DFT results

Calculations on Cr$_{2}$GaAs in P2$_{1}$ (sheared by +2.25% between the [100] and [010] axes) with DFT (PBEsol) yield a density of electronic states g(E) within roughly 0.2 eV on either side of the Fermi level of 0.927 states/eV per atom, a spin polarization near E$_{F}$ of 21.70 %, a largest local magnetic moment (spin contribution) of 1.234 μ_B, a strain energy E$_{s}$ of 1.944 meV atom⁻¹ and a shear stress τ of 2.116 GPa.
Calculations on Ca$_{2}$TiMnO$_{6}$ in P4/mmm (at a pressure of 12 GPa) with DFT (LDA) (remark: not the ground state; doubtful) yield a density of electronic states g(E) within roughly 0.2 eV on either side of the Fermi level of 0.103 states/eV per atom and a spin polarization near E$_{F}$ of 74.70 %.
With DFT (r2SCAN), we obtain for Ta$_{3}$W$_{5}$ in Pmmm a density of electronic states g(E) within roughly 0.2 eV on either side of the Fermi level of 0.516 states/eV per atom.
Calculations on NdPt$_{3}$ in Pm-3m with DFT (PBEsol) yield a density of electronic states g(E) within roughly 0.2 eV on either side of the Fermi level of 2.073 states/eV per atom, a mean Fermi speed of 1.235 10⁵ m/s, a spin polarization near E$_{F}$ of 75.73 % and a largest local magnetic moment (spin contribution) of 2.693 μ_B.
With DFT (PBEsol), we obtain for tetragonal Bi$_{2}$Pd (remark: doubtful) a density of electronic states g(E) within roughly 0.2 eV on either side of the Fermi level of 0.417 states/eV per atom and a mean Fermi speed of 8.921 10⁵ m/s.
With DFT (PBEsol), we obtain for monoclinic cobalt monogermanide in C2/m (-1.2% (001) biaxial strain) a density of electronic states g(E) within roughly 0.2 eV on either side of the Fermi level of 0.541 states/eV per atom, a strain energy E$_{s}$ of 4.009 meV atom⁻¹ and a mean biaxial stress (tension positive) of -4.051 GPa.
With DFT (PBEsol), we obtain for NiCuIn$_{4}$ in I422 (same cell size and shape as AgCuIn$_{4}$) (remark: doubtful: the k-mesh, or the interpolation on it, may be too coarse) a density of electronic states g(E) within roughly 0.2 eV on either side of the Fermi level of 0.550 states/eV per atom.
With DFT (PBEsol), we obtain for Ni$_{3}$Cu$_{3}$Sn$_{2}$ in Amm2 (-4.5% (001) biaxial strain) a density of electronic states g(E) within roughly 0.2 eV on either side of the Fermi level of 0.552 states/eV per atom.
Calculations on TiNb$_{2}$MoN$_{4}$ in P3m1 (under biaxial strain of +1% in the (11-20) plane, other dimensions fixed) with revPBE yield a density of electronic states g(E) within roughly 0.2 eV on either side of the Fermi level of 0.396 states/eV per atom.
With RPBE, we obtain for B1 columbium carbide (at a pressure of 1.5 GPa) a density of electronic states g(E) within roughly 0.2 eV on either side of the Fermi level of 0.374 states/eV per atom and a mean Fermi speed of 7.972 10⁵ m/s.
With DFT (LDA), we obtain for Zn$_{2}$Ga$_{2}$Se$_{5}$ in P-3m1 a density of electronic states g(E) within roughly 0.2 eV on either side of the Fermi level of 0.238 states/eV per atom.
With DFT (LDA), we obtain for MnPTe$_{3}$ in C2/m (-3% (001) biaxial strain) a density of electronic states g(E) within roughly 0.2 eV on either side of the Fermi level of 0.488 states/eV per atom and a largest local magnetic moment (spin contribution) of 2.195 μ_B.
With DFT (PBEsol), we obtain for TaVCN in Pmm2 (at a pressure of 4 GPa) a density of electronic states g(E) within roughly 0.2 eV on either side of the Fermi level of 0.715 states/eV per atom and a mean Fermi speed of 2.652 10⁵ m/s.
Calculations on a nanosheet of SnMoS$_{4}$ with DFT (PBEsol) yield a density of electronic states g(E) within roughly 0.2 eV on either side of the Fermi level of 0.403 states/eV per atom.
With revTPSS, we obtain for Al2Cu3 in R-3m (on the lattice of Co2Cu3) a density of electronic states g(E) within roughly 0.2 eV on either side of the Fermi level of 0.273 states/eV per atom.
Calculations on NaMoSO in R3m (+1% (0001) biaxial strain) with PW91 yield a density of electronic states g(E) within roughly 0.2 eV on either side of the Fermi level of 0.437 states/eV per atom and a mean Fermi speed of 4.380 10⁵ m/s.
Calculations on Mo$_{3}$Ir in Pmm2 (same cell size and shape as Ru$_{3}$Ir) with DFT (LDA) yield a density of electronic states g(E) within roughly 0.2 eV on either side of the Fermi level of 1.028 states/eV per atom.
With vdW-DF-cx, we obtain for CoNiSi$_{4}$ in R-3m (+1% (0001) biaxial strain) a density of electronic states g(E) within roughly 0.2 eV on either side of the Fermi level of 0.202 states/eV per atom, a strain energy E$_{s}$ of 2.644 meV atom⁻¹ and a mean biaxial stress (tension positive) of 3.235 GPa.
Calculations on AgIn in C2/m with DFT (PBE) yield a density of electronic states g(E) within roughly 0.2 eV on either side of the Fermi level of 0.382 states/eV per atom, a mean Fermi speed of 10.84 10⁵ m/s, a polarization-averaged intraband plasma energy of 8.880 eV and an orientation-averaged ρλ product of 8.456 10⁻¹⁶ Ω m².
Calculations on rocksalt vanadium(III) nitride with revPBE yield a density of electronic states g(E) within roughly 0.2 eV on either side of the Fermi level of 0.831 states/eV per atom and a mean Fermi speed of 4.445 10⁵ m/s.
With DFT (PBEsol), we obtain for InGa$_{2}$As$_{2}$Bi in P3m1 (same cell size and shape as InGa$_{2}$Sb$_{2}$Bi) a density of electronic states g(E) within roughly 0.2 eV on either side of the Fermi level of 0.120 states/eV per atom.
With DFT (PBEsol), we obtain for ordered W$_{0.5}$Mo$_{0.5}$N in P6$_{3}$/mmc (under biaxial strain of +1.5% in the (0001) plane, other dimensions fixed) a density of electronic states g(E) within roughly 0.2 eV on either side of the Fermi level of 0.380 states/eV per atom.
With DFT (LDA), we obtain for MoSiC2 in P3m1 (+0.8% biaxial strain in the (10-10) plane) a density of electronic states g(E) within roughly 0.2 eV on either side of the Fermi level of 0.415 states/eV per atom, a strain energy E$_{s}$ of 1.658 meV atom⁻¹ and a mean biaxial stress (tension positive) of 3.444 GPa.
Calculations on NiRu in P4/mmm with WC+SOC yield a density of electronic states g(E) within roughly 0.2 eV on either side of the Fermi level of 1.315 states/eV per atom and a mean Fermi speed of 3.803 10⁵ m/s.